Computed values

Compound & Space group & Theory & Magnetic moment [μ_B/atom] \\
\hline
GaCo$_3$Ta$_2$ & P6$_3$/mmc & DFT-PBE & 0.00 \\